Relaxed structures from a DFT study of an O vacancy near the interface of amorphous Al2O3 on monolayer WSe2

They can include metastable forms and reference structures, such as a clean host or a free molecule. Learned potentials proposed many of the starting structures, and made any amorphous part.

A periodic cell (Al64H8O99Se32W16), relaxed in r2SCAN+rVV10:
219
Lattice="13.1978 0 0 0 11.4296 0 0 0 19.3007" pbc="T T T"
Se 3.999 0.999 1.538
Se 7.315 1.008 1.535
Se 5.656 3.842 1.546
Se 4.005 6.683 1.514
Se 7.317 6.693 1.527
Se 2.347 9.569 1.523
Se 5.655 9.571 1.501
Se 8.967 9.573 1.53
Se 0.723 0.983 1.59
Se 10.613 1.004 1.571
Se 2.346 3.844 1.554
Se 8.951 3.865 1.58
Se 12.244 3.885 1.616
Se 0.693 6.707 1.564
Se 10.607 6.73 1.587
Se 12.25 9.581 1.552
W 2.373 0.033 3.218
W 5.657 0.044 3.188
W 8.95 0.043 3.21
W 12.258 0.043 3.235
W 0.715 2.903 3.248
W 4.002 2.898 3.218
W 7.303 2.899 3.224
W 10.594 2.904 3.246
W 2.366 5.749 3.208
W 5.658 5.755 3.199
W 8.951 5.767 3.235
W 0.708 8.624 3.208
W 4.01 8.598 3.163
W 7.298 8.611 3.173
W 10.604 8.63 3.228
W 12.246 5.776 3.259
Se 2.388 9.539 4.85
Se 5.641 9.558 4.83
Se 0.723 0.987 4.893
Se 4.023 0.988 4.88
Se 7.295 0.986 4.877
Se 10.591 0.987 4.895
Se 2.367 3.857 4.902
Se 5.651 3.858 4.884
Se 8.938 3.855 4.907
Se 12.252 3.856 4.92
Se 0.727 6.719 4.875
Se 4.016 6.711 4.856
Se 7.289 6.729 4.871
Se 10.591 6.735 4.913
Se 8.919 9.56 4.853
Se 12.262 9.573 4.892
H 1.418 7.474 7.037
H 1.77 11.068 7.085
H 9.556 6.205 7.43
H 7.426 8.47 7.707
O 9.655 10.212 7.748
O 12.324 0.528 7.771
O 6.94 9.311 7.772
O 1.511 10.474 7.799
O 1.389 2.186 7.932
O 9.461 5.398 7.943
O 1.338 7.555 8.002
O 6.87 6.092 8.136
O 4.221 7.47 8.127
Al 10.625 0.316 8.248
O 9.09 1.08 8.246
O 6.598 0.421 8.3
O 7.066 3.356 8.324
O 12.046 5.933 8.343
O 12.142 8.883 8.28
O 4.275 1.903 8.412
O 11.648 3.183 8.38
Al 8.008 10.841 8.363
Al 12.965 2.128 8.493
O 4.391 4.704 8.541
Al 5.314 8.901 8.501
Al 13.022 10.46 8.516
O 4.217 10.268 8.624
Al 5.371 3.262 8.707
Al 12.878 7.317 8.728
Al 10.912 4.692 8.845
Al 7.942 4.927 8.816
Al 5.37 6.274 8.897
Al 5.048 0.382 8.994
Al 10.572 9.37 8.987
Al 2.604 1.975 9.088
Al 8.253 2.296 9.113
Al 2.736 7.287 9.06
Al 2.447 10.244 9.373
O 9.306 3.669 9.545
O 5.938 7.983 9.835
O 2.312 5.815 9.903
O 9.771 8.161 9.886
O 2.684 0.441 10.033
O 0.696 10.038 9.996
O 8.287 10.432 10.114
Al 3.613 4.579 10.21
O 2.869 8.635 10.226
O 13.177 1.74 10.276
O 2.482 3.155 10.44
O 5.276 3.35 10.539
O 0.089 7.387 10.482
O 5.084 0.592 10.738
O 7.72 1.706 10.657
O 7.591 4.989 10.668
O 10.635 5.462 10.67
O 4.921 5.888 10.661
Al 0.995 5.958 11.149
Al 8.501 8.916 11.115
Al 11.983 0.762 11.223
O 0.061 4.429 11.287
Al 9.219 4.391 11.251
Al 10.683 7.219 11.294
Al 8.531 0.23 11.443
Al 13.152 9.197 11.382
Al 0.945 2.795 11.509
Al 5.732 7.608 11.51
O 10.237 0.861 11.645
Al 6.129 1.773 11.564
Al 6.023 4.708 11.6
Al 3.508 0.561 11.677
O 11.442 8.825 11.749
O 9.064 7.416 11.985
Al 2.969 8.614 12.021
O 6.876 8.872 12.045
O 10.429 3.418 12.165
Al 11.71 4.68 12.184
O 12.652 10.818 12.236
O 3.586 10.311 12.418
O 1.996 6.207 12.523
O 9.041 10.046 12.492
O 7.04 0.392 12.569
O 1.863 0.979 12.562
O 4.366 7.746 12.65
O 1.284 8.84 12.552
O 12.523 1.809 12.706
O 6.592 3.253 12.663
O 6.43 6.307 12.662
O 11.653 6.434 12.67
O 4.301 1.846 12.812
O 4.492 4.731 13.038
O 1.79 3.433 13.079
O 8.739 5.062 13.136
Al 10.785 9.954 13.09
Al 10.564 1.875 13.247
Al 8.093 6.702 13.174
Al 0.321 0.469 13.5
Al 7.351 9.604 13.619
Al 2.622 5.088 13.73
O 8.717 2.157 13.785
O 12.203 4.25 13.843
Al 4.992 6.429 13.826
Al 2.738 1.925 13.912
Al 5.189 3.179 13.929
Al 7.948 3.732 13.926
O 10.776 0.037 14.061
Al 3.935 10.336 14.148
Al 7.496 0.955 14.157
Al 11.789 7.032 14.302
Al 1.161 8.932 14.294
Al 0.471 3.52 14.385
O 7.886 7.987 14.372
O 10.947 8.65 14.398
O 5.563 9.913 14.642
O 0.481 10.512 14.723
O 7.915 10.823 14.806
O 3.322 0.42 14.882
O 0.944 1.835 14.873
O 6.133 1.772 14.944
O 6.54 4.279 14.878
O 3.557 6.163 14.854
O 2.86 9.062 14.857
O 10.963 2.282 15.003
O 3.658 3.166 14.97
O 0.196 7.609 14.96
O 1.399 4.877 15.053
Al 11.198 4.025 15.334
O 11.083 5.91 15.49
O 5.835 6.923 15.478
Al 10.627 0.611 15.751
O 9.377 4.142 15.908
Al 7.552 7.601 16.113
Al 10.551 8.909 16.144
O 12.79 3.58 16.254
O 8.938 1.164 16.413
Al 4.387 6.401 16.367
Al 5.752 10.107 16.422
O 12.238 0.489 16.549
Al 6.61 4.666 16.584
O 9.399 7.67 16.556
O 9.918 10.444 16.563
Al 0.187 10.54 16.555
Al 8.223 10.871 16.561
Al 3.205 0.487 16.657
Al 6.072 1.728 16.718
Al 0.277 1.825 16.671
Al 3.612 3.449 16.73
Al 0.877 4.784 16.726
Al 9.639 5.897 16.683
Al 3.015 8.927 16.677
Al 0.175 7.774 16.786
O 7.172 9.181 16.845
O 7.758 5.942 16.906
O 12.142 9.038 16.903
Al 8.952 2.786 17.015
O 4.835 4.763 17.014
O 1.332 9.137 17.025
O 4.055 10.352 16.982
O 6.581 0.114 17.1
O 1.5 0.467 17.093
O 4.322 1.839 17.176
O 7.143 3.07 17.275
O 2.013 3.589 17.361
O 3.729 7.572 17.383
O 0.359 6.234 17.486
O 10.234 2.829 18.202
O 10.483 5.424 18.156
H 11.389 5.751 18.217
H 11.765 2.336 18.337
O 12.768 2.145 18.4
H 10.42 3.791 18.378
H 13.151 2.866 18.92

A periodic cell (Al64H8O99Se32W16, charge +2), relaxed in r2SCAN+rVV10:
219
Lattice="13.1978 0 0 0 11.4296 0 0 0 19.3007" pbc="T T T"
Se 0.319 0.405 1.623
Se 3.614 0.398 1.605
Se 6.925 0.4 1.618
Se 1.956 3.247 1.627
Se 5.269 3.238 1.614
Se 8.563 3.25 1.638
Se 0.295 6.092 1.606
Se 3.607 6.092 1.574
Se 6.913 6.097 1.586
Se 10.202 6.113 1.643
Se 1.959 8.968 1.588
Se 5.262 8.974 1.576
Se 8.558 8.987 1.589
Se 11.862 8.979 1.588
Se 10.215 0.42 1.665
Se 11.84 3.278 1.7
W 3.621 7.996 3.237
W 6.906 8.009 3.245
W 0.318 2.304 3.316
W 3.612 2.298 3.285
W 6.917 2.298 3.3
W 10.203 2.336 3.333
W 1.965 5.161 3.271
W 5.257 5.158 3.26
W 8.543 5.158 3.29
W 11.865 5.177 3.319
W 0.307 8.003 3.254
W 10.205 8.038 3.259
W 1.97 10.873 3.272
W 5.266 10.87 3.269
W 8.547 10.862 3.3
W 11.894 10.861 3.285
Se 3.621 0.392 4.945
Se 10.244 0.395 4.947
Se 5.257 3.263 4.949
Se 3.616 6.109 4.928
Se 6.887 6.12 4.93
Se 10.195 6.15 4.922
Se 1.978 8.939 4.895
Se 8.539 8.935 4.92
Se 11.867 8.948 4.926
Se 5.252 8.953 4.912
Se 0.336 0.388 4.954
Se 6.896 0.389 4.958
Se 1.978 3.269 4.959
Se 8.538 3.275 4.986
Se 11.872 3.273 4.996
Se 0.331 6.117 4.952
H 1.539 7.987 7.017
H 9.388 6.073 7.131
H 2.129 10.976 7.083
Al 10.508 0.209 7.481
H 7.433 8.478 7.704
O 9.736 10.045 7.688
O 9.419 5.394 7.811
O 7.002 9.349 7.782
O 1.712 10.514 7.821
O 1.388 7.588 7.896
O 1.306 2.048 7.993
O 12.1 0.636 8.149
O 9.175 1.046 8.143
O 6.938 6.199 8.135
O 4.283 7.552 8.089
O 11.448 6.897 8.209
O 12.291 9.249 8.214
O 6.664 0.438 8.298
O 7.174 3.39 8.286
Al 10.613 8.612 8.34
O 4.325 1.956 8.376
O 12.074 3.878 8.392
Al 8.056 10.841 8.412
O 4.495 4.761 8.462
Al 5.366 8.975 8.499
Al 0.044 10.716 8.45
Al 12.933 2.413 8.614
Al 5.461 3.305 8.658
Al 12.97 7.634 8.66
O 4.286 10.331 8.706
Al 7.959 4.975 8.787
Al 10.888 5.06 8.827
Al 5.43 6.361 8.891
Al 5.124 0.456 9.015
Al 8.429 2.357 9.041
Al 2.793 7.351 8.992
Al 2.646 2.006 9.05
O 9.474 3.76 9.493
Al 2.566 10.302 9.496
O 2.36 5.872 9.815
O 5.969 8.062 9.838
O 9.939 8.38 9.893
O 0.736 10.231 9.991
O 2.767 0.535 10.062
Al 3.704 4.65 10.11
O 8.408 10.591 10.127
O 2.844 8.629 10.242
O 13.182 2.023 10.356
O 2.564 3.253 10.352
O 0.08 7.409 10.365
O 5.396 3.44 10.486
O 7.863 1.841 10.598
O 7.702 5.076 10.613
O 10.737 5.67 10.607
O 4.942 5.939 10.611
O 5.195 0.729 10.738
Al 1.09 6.111 11.08
Al 8.699 9.117 11.118
Al 9.345 4.529 11.21
O 0.206 4.606 11.338
Al 10.878 7.456 11.278
Al 8.657 0.403 11.434
Al 12.127 1.141 11.44
Al 6.253 1.933 11.521
Al 1.148 2.981 11.534
Al 6.106 4.856 11.55
Al 5.865 7.86 11.538
Al 0.043 9.58 11.479
O 10.39 1.029 11.595
Al 3.629 0.689 11.69
O 11.579 9.102 11.803
O 9.257 7.63 11.994
O 7.037 9.072 12.018
O 10.58 3.589 12.135
Al 2.906 8.328 12.061
Al 11.838 4.87 12.205
O 12.856 11.154 12.245
O 2.206 6.547 12.395
O 3.62 10.452 12.375
O 1.961 1.281 12.526
O 9.154 10.258 12.503
O 7.171 0.599 12.55
O 6.71 3.429 12.621
O 6.574 6.486 12.582
O 11.801 6.64 12.644
O 1.315 9.001 12.569
O 4.512 7.902 12.671
O 4.428 2.029 12.792
O 12.642 2.081 12.875
O 4.626 4.913 13.02
O 1.954 3.71 13.052
O 8.872 5.232 13.063
Al 8.24 6.885 13.129
Al 10.826 10.145 13.17
Al 10.643 2.099 13.332
Al 0.496 0.731 13.578
Al 7.442 9.781 13.627
Al 2.777 5.315 13.693
O 8.836 2.361 13.764
Al 5.182 6.578 13.823
Al 2.908 2.129 13.906
Al 5.323 3.355 13.906
Al 8.048 3.93 13.868
O 12.311 4.482 13.865
O 10.869 0.265 14.076
Al 7.619 1.144 14.144
Al 4.036 10.459 14.066
Al 11.907 7.242 14.296
O 8.007 8.152 14.349
Al 1.259 9.163 14.316
Al 0.599 3.748 14.366
O 11.051 8.855 14.434
O 5.686 10.078 14.584
O 0.606 10.747 14.738
O 3.448 0.574 14.829
O 6.671 4.499 14.837
O 3.707 6.361 14.816
O 2.966 9.216 14.838
O 8.035 11.011 14.793
O 6.268 1.982 14.924
O 1.142 2.077 14.874
O 3.805 3.356 14.957
O 1.521 5.135 14.999
O 0.301 7.83 14.966
O 11.063 2.507 15.056
Al 11.328 4.25 15.373
O 11.199 6.135 15.48
O 5.977 7.093 15.473
Al 10.763 0.83 15.796
O 9.516 4.363 15.935
Al 7.69 7.79 16.106
O 12.945 3.797 16.24
Al 10.682 9.115 16.191
O 9.052 1.37 16.408
Al 4.514 6.585 16.351
Al 5.882 10.3 16.367
Al 8.348 11.072 16.55
Al 3.356 0.658 16.608
O 12.399 0.738 16.556
Al 6.747 4.871 16.557
O 9.524 7.881 16.582
O 10.051 10.66 16.58
Al 0.331 10.771 16.583
Al 6.207 1.928 16.701
Al 0.477 2.064 16.678
Al 3.754 3.631 16.716
Al 1.027 5.016 16.69
Al 9.777 6.107 16.697
Al 3.145 9.104 16.657
Al 0.304 7.995 16.793
O 7.297 9.378 16.812
O 7.893 6.143 16.916
O 12.278 9.267 16.931
O 4.194 10.522 16.943
Al 9.085 2.993 17.018
O 4.968 4.949 16.991
O 1.468 9.354 17.016
O 6.701 0.306 17.067
O 1.66 0.672 17.08
O 4.453 2.017 17.151
O 7.267 3.275 17.253
O 2.141 3.787 17.312
O 3.83 7.737 17.369
O 0.505 6.45 17.479
O 10.714 5.628 18.112
H 11.624 5.954 18.13
O 10.353 3.018 18.227
O 13.02 2.361 18.424
H 12.031 2.548 18.395
H 10.571 3.972 18.385
H 0.253 3.055 18.942

A periodic cell (Al64H8O99Se32W16, charge +1, net moment 1 μB), relaxed in r2SCAN+rVV10:
219
Lattice="13.1978 0 0 0 11.4296 0 0 0 19.3007" pbc="T T T"
Se 6.55 0.313 1.539
Se 3.243 6.01 1.55
Se 6.551 6.001 1.532
Se 4.897 8.882 1.531
Se 8.198 8.884 1.51
Se 11.516 8.895 1.545
Se 3.245 0.317 1.567
Se 9.875 0.331 1.564
Se 13.155 0.323 1.599
Se 1.603 3.171 1.633
Se 4.903 3.157 1.569
Se 8.221 3.156 1.576
Se 9.852 6.01 1.585
Se 13.143 6.009 1.581
Se 1.602 8.885 1.564
Se 11.512 3.171 1.668
W 6.563 2.206 3.231
W 4.903 5.073 3.22
W 8.186 5.066 3.231
W 3.268 7.913 3.209
W 6.55 7.916 3.184
W 13.148 7.92 3.227
W 9.845 7.951 3.189
W 1.61 10.79 3.24
W 4.906 10.783 3.211
W 8.201 10.784 3.185
W 11.508 10.789 3.246
W 3.265 2.211 3.258
W 9.852 2.211 3.275
W 13.161 2.208 3.309
W 1.607 5.088 3.258
W 11.513 5.085 3.276
Se 8.194 8.872 4.841
Se 3.276 0.301 4.906
Se 6.56 0.295 4.88
Se 9.876 0.308 4.926
Se 13.146 0.284 4.948
Se 1.631 3.186 4.939
Se 4.924 3.174 4.903
Se 8.188 3.174 4.918
Se 3.273 6.028 4.903
Se 6.543 6.035 4.882
Se 13.16 6.037 4.932
Se 9.829 6.07 4.854
Se 1.619 8.86 4.869
Se 4.919 8.875 4.865
Se 11.489 8.865 4.884
Se 11.494 3.171 4.969
H 1.613 7.96 7.005
H 9.511 6.046 7.112
H 2.227 10.978 7.067
Al 10.665 0.263 7.433
H 7.54 8.591 7.572
O 9.839 10.076 7.7
O 9.545 5.396 7.823
O 7.089 9.431 7.761
O 1.817 10.536 7.826
O 1.495 7.582 7.903
O 1.412 2.067 8.026
O 7.061 6.198 8.127
O 4.402 7.576 8.094
O 9.318 1.057 8.181
O 11.557 6.911 8.225
O 12.408 9.261 8.203
O 6.811 0.51 8.338
O 12.207 0.666 8.313
O 7.284 3.405 8.303
Al 10.718 8.647 8.329
O 4.441 1.978 8.395
O 12.2 3.894 8.426
Al 8.206 10.892 8.41
O 4.611 4.789 8.478
Al 5.485 9.004 8.497
Al 0.147 10.733 8.466
Al 13.035 2.413 8.652
Al 5.574 3.329 8.669
Al 13.075 7.652 8.664
O 4.411 10.365 8.716
Al 8.083 4.982 8.79
Al 11.011 5.078 8.833
Al 5.559 6.386 8.883
Al 5.258 0.485 9.027
Al 8.533 2.356 9.049
Al 2.908 7.373 8.99
Al 2.761 2.027 9.064
O 9.578 3.768 9.508
Al 2.677 10.329 9.489
O 2.486 5.903 9.838
O 6.107 8.084 9.823
O 10.062 8.406 9.897
O 0.857 10.233 9.997
O 2.873 0.556 10.078
Al 3.832 4.683 10.128
O 8.503 10.609 10.138
O 2.967 8.654 10.242
O 0.113 2.08 10.409
O 2.693 3.284 10.364
O 0.185 7.439 10.375
O 5.504 3.47 10.5
O 7.975 1.868 10.624
O 7.817 5.1 10.621
O 10.85 5.683 10.62
O 5.08 5.979 10.619
O 5.302 0.753 10.755
Al 1.204 6.15 11.091
Al 8.796 9.129 11.109
Al 9.453 4.535 11.214
Al 10.985 7.479 11.277
Al 8.762 0.418 11.441
Al 12.236 1.164 11.446
O 0.323 4.646 11.352
Al 6.367 1.951 11.538
Al 1.277 3.03 11.528
Al 5.967 7.845 11.52
Al 0.149 9.599 11.481
O 10.496 1.038 11.616
Al 6.232 4.872 11.557
Al 3.732 0.708 11.7
O 11.685 9.124 11.825
O 9.36 7.645 11.991
O 7.134 9.066 12.017
O 10.689 3.605 12.144
Al 3.023 8.379 12.065
Al 11.942 4.894 12.202
O 12.977 11.178 12.238
O 2.312 6.581 12.411
O 3.717 10.463 12.385
O 2.066 1.302 12.544
O 9.244 10.264 12.51
O 7.275 0.607 12.566
O 6.816 3.45 12.637
O 6.679 6.491 12.595
O 1.418 9.022 12.575
O 11.901 6.663 12.652
O 4.623 7.919 12.668
O 4.528 2.046 12.806
O 12.708 2.077 12.918
O 4.718 4.932 13.024
O 2.055 3.733 13.063
O 8.979 5.252 13.072
Al 8.344 6.903 13.128
Al 10.912 10.154 13.181
Al 10.749 2.107 13.336
Al 0.596 0.749 13.584
Al 7.54 9.795 13.616
Al 2.872 5.342 13.698
O 8.937 2.377 13.763
Al 5.28 6.595 13.824
Al 3.007 2.148 13.92
Al 5.427 3.376 13.912
Al 8.17 3.957 13.906
O 12.41 4.501 13.866
O 10.952 0.267 14.092
Al 4.128 10.477 14.079
Al 7.729 1.158 14.159
Al 11.995 7.261 14.303
Al 1.351 9.178 14.321
Al 0.695 3.765 14.376
O 8.101 8.164 14.352
O 11.136 8.868 14.449
O 5.774 10.09 14.592
O 0.702 10.763 14.744
O 3.541 0.589 14.844
O 6.761 4.52 14.844
O 3.803 6.386 14.817
O 3.058 9.232 14.846
O 8.126 11.012 14.798
O 6.369 1.995 14.927
O 1.244 2.099 14.888
O 3.908 3.372 14.967
O 1.622 5.152 15.012
O 0.389 7.848 14.974
O 11.143 2.523 15.071
Al 11.415 4.266 15.365
O 11.282 6.146 15.479
O 6.069 7.108 15.483
Al 10.849 0.844 15.802
O 9.569 4.382 15.881
Al 7.777 7.806 16.109
O 13.032 3.819 16.236
Al 10.77 9.135 16.205
O 9.118 1.381 16.378
Al 4.601 6.602 16.355
Al 5.969 10.312 16.373
O 12.489 0.754 16.548
Al 3.441 0.671 16.623
Al 6.826 4.893 16.563
O 9.612 7.897 16.587
O 10.137 10.68 16.602
Al 0.421 10.791 16.588
Al 8.431 11.08 16.555
Al 6.291 1.938 16.701
Al 0.565 2.089 16.695
Al 3.84 3.642 16.726
Al 1.115 5.028 16.701
Al 9.859 6.124 16.691
Al 3.233 9.12 16.665
Al 0.394 8.014 16.803
O 7.383 9.39 16.819
O 7.981 6.158 16.923
O 12.368 9.285 16.938
Al 9.15 3.01 16.976
O 5.048 4.967 16.998
O 1.557 9.372 17.019
O 4.282 10.536 16.953
O 6.786 0.318 17.069
O 1.745 0.69 17.094
O 4.54 2.029 17.158
O 7.344 3.292 17.244
O 2.22 3.781 17.311
O 3.914 7.75 17.373
O 0.597 6.466 17.482
O 10.797 5.631 18.097
H 11.709 5.953 18.124
O 10.413 3.039 18.174
O 13.049 2.377 18.413
H 12.061 2.564 18.377
H 10.634 3.989 18.355
H 0.28 2.996 19.025

A periodic cell (Al64H8O99Se32W16), relaxed in r2SCAN+rVV10:
219
Lattice="13.1978 0 0 0 11.4296 0 0 0 19.3007" pbc="T T T"
Se 3.014 0.089 1.55
Se 6.32 0.077 1.512
Se 9.66 0.097 1.534
Se 6.326 5.765 1.514
Se 4.668 8.646 1.518
Se 7.971 8.643 1.486
Se 11.298 8.667 1.547
Se 12.913 0.103 1.59
Se 4.669 2.931 1.559
Se 7.999 2.917 1.556
Se 3.01 5.78 1.553
Se 9.636 5.765 1.568
Se 12.923 5.783 1.581
Se 1.373 8.663 1.567
Se 1.375 2.943 1.676
Se 11.302 2.912 1.668
W 7.984 10.553 3.146
W 6.335 1.969 3.207
W 4.682 4.847 3.212
W 7.961 4.829 3.21
W 3.044 7.686 3.204
W 6.325 7.678 3.167
W 9.615 7.715 3.168
W 12.923 7.69 3.231
W 1.375 10.585 3.222
W 4.678 10.55 3.188
W 3.048 1.971 3.256
W 9.626 1.96 3.268
W 12.922 1.951 3.339
W 11.298 4.841 3.259
W 1.375 4.874 3.272
W 11.271 10.575 3.254
Se 9.605 5.825 4.828
Se 7.971 8.646 4.816
Se 4.703 8.65 4.847
Se 3.054 0.066 4.892
Se 6.342 0.058 4.851
Se 9.646 0.091 4.937
Se 4.708 2.942 4.889
Se 7.956 2.936 4.898
Se 1.412 2.955 4.942
Se 3.055 5.805 4.905
Se 6.328 5.803 4.872
Se 12.923 5.81 4.942
Se 11.25 8.63 4.88
Se 1.395 8.654 4.861
Se 12.867 0.056 5.014
Se 11.251 2.913 4.994
H 1.661 7.939 6.993
H 2.301 10.964 7.04
H 9.576 6.102 7.114
Al 10.777 0.366 7.335
H 7.604 8.799 7.355
O 7.154 9.568 7.739
O 9.923 10.148 7.712
O 9.629 5.477 7.846
O 1.895 10.582 7.837
O 1.572 7.617 7.921
O 1.494 2.141 8.054
O 7.136 6.233 8.119
O 4.488 7.649 8.11
O 9.433 1.122 8.187
O 12.488 9.315 8.209
O 7.355 3.469 8.309
O 11.647 6.962 8.257
Al 10.791 8.719 8.324
O 6.936 0.637 8.384
O 12.291 0.734 8.358
O 4.528 2.046 8.412
O 12.277 3.95 8.448
Al 8.328 10.986 8.402
O 4.682 4.863 8.495
Al 5.584 9.075 8.497
Al 0.217 10.794 8.469
Al 13.105 2.461 8.664
Al 5.65 3.405 8.675
Al 13.156 7.717 8.682
O 4.515 10.441 8.732
Al 8.168 5.035 8.797
Al 11.096 5.145 8.839
Al 5.648 6.453 8.882
Al 5.365 0.562 9.039
Al 8.591 2.393 9.038
Al 2.992 7.44 8.999
Al 2.847 2.095 9.077
O 9.637 3.824 9.511
Al 2.759 10.4 9.487
O 6.22 8.15 9.813
O 2.58 5.978 9.87
O 10.13 8.462 9.895
O 0.936 10.3 10.003
O 2.95 0.622 10.091
O 8.571 10.675 10.14
Al 3.925 4.755 10.153
O 3.052 8.728 10.247
O 0.19 2.158 10.433
O 2.781 3.354 10.379
O 0.276 7.528 10.398
O 5.578 3.549 10.511
O 8.06 1.944 10.643
O 7.895 5.17 10.631
O 10.921 5.735 10.634
O 5.181 6.064 10.632
O 5.38 0.831 10.77
Al 1.285 6.228 11.107
Al 8.853 9.188 11.096
Al 9.515 4.574 11.219
Al 11.041 7.54 11.274
Al 8.832 0.48 11.441
Al 12.309 1.22 11.444
O 0.399 4.724 11.355
Al 1.357 3.11 11.523
Al 6.034 7.883 11.506
Al 0.217 9.648 11.473
O 10.567 1.091 11.628
Al 6.453 2.028 11.551
Al 6.326 4.932 11.575
Al 3.807 0.776 11.708
O 11.748 9.184 11.825
O 9.421 7.712 11.99
O 7.192 9.12 12.012
Al 3.1 8.469 12.073
O 10.758 3.661 12.152
Al 12.005 4.961 12.189
O 13.043 11.231 12.239
O 2.379 6.656 12.434
O 3.781 10.524 12.395
O 9.302 10.319 12.512
O 7.343 0.66 12.571
O 2.133 1.364 12.556
O 6.747 6.549 12.611
O 1.484 9.088 12.581
O 6.888 3.513 12.655
O 11.962 6.729 12.652
O 4.695 7.984 12.666
O 4.588 2.108 12.821
O 12.756 2.122 12.937
O 4.775 5 13.029
O 2.118 3.8 13.069
O 9.053 5.325 13.085
Al 8.409 6.97 13.128
Al 10.973 10.216 13.172
Al 10.811 2.154 13.33
Al 0.661 0.808 13.585
Al 7.605 9.868 13.601
Al 2.937 5.407 13.706
O 9.002 2.439 13.764
Al 5.34 6.662 13.825
Al 3.073 2.213 13.927
Al 5.507 3.447 13.915
O 12.479 4.566 13.857
Al 8.32 4.055 14.027
O 11 0.32 14.097
Al 4.182 10.544 14.092
Al 7.79 1.229 14.16
Al 12.045 7.321 14.301
O 8.15 8.232 14.35
Al 1.404 9.233 14.324
Al 0.76 3.829 14.379
O 11.19 8.929 14.448
O 5.824 10.157 14.602
O 0.762 10.821 14.747
O 3.861 6.459 14.818
O 8.176 11.077 14.802
O 3.595 0.653 14.858
O 6.428 2.057 14.937
O 1.307 2.165 14.895
O 6.816 4.59 14.856
O 3.111 9.294 14.854
O 3.975 3.441 14.972
O 1.687 5.213 15.024
O 0.436 7.906 14.982
O 11.191 2.585 15.072
Al 11.471 4.321 15.339
O 11.305 6.19 15.458
O 6.119 7.178 15.497
Al 10.898 0.905 15.8
O 9.54 4.425 15.769
Al 7.818 7.879 16.103
O 13.078 3.885 16.224
Al 10.82 9.207 16.2
O 9.163 1.444 16.374
Al 4.646 6.67 16.358
Al 6.018 10.38 16.379
O 12.541 0.813 16.526
Al 3.486 0.734 16.636
Al 6.861 4.965 16.573
O 9.656 7.971 16.568
O 10.185 10.747 16.606
Al 0.471 10.855 16.589
Al 8.478 11.144 16.558
Al 6.335 2.001 16.706
Al 0.612 2.155 16.7
Al 3.885 3.703 16.729
Al 1.16 5.083 16.71
Al 9.889 6.204 16.662
Al 3.28 9.185 16.674
Al 0.442 8.077 16.814
O 7.432 9.457 16.824
Al 9.175 3.077 16.945
O 8.033 6.223 16.915
O 12.415 9.348 16.937
O 5.086 5.035 17.006
O 1.604 9.435 17.026
O 4.33 10.598 16.963
O 6.835 0.384 17.077
O 1.79 0.751 17.102
O 4.587 2.091 17.163
O 7.383 3.361 17.244
O 2.26 3.826 17.308
O 3.949 7.809 17.377
O 0.629 6.523 17.479
O 10.457 3.158 18.102
O 10.812 5.714 18.071
H 11.731 6.013 18.099
H 10.663 4.106 18.315
O 13.049 2.432 18.384
H 12.068 2.644 18.356
H 0.293 2.914 19.106
